CuSbAsO6 (C2/c, monoclinic) by r2SCAN and HSE06 → static dielectric constant 10.7